Ba2ZrTiO6 in Amm2, orthorhombic was studied in LDA, where its a-axis lattice constant equals 8.032 Å, its cell parameter along the b axis equals 5.798 Å, its lattice parameter c equals 5.827 Å, its volumetric mass density equals 6.238 g/cm³, its mean NN distance equals 2.114 Å and its shortest bond length from O to its first coordination sphere equals 1.849 Å.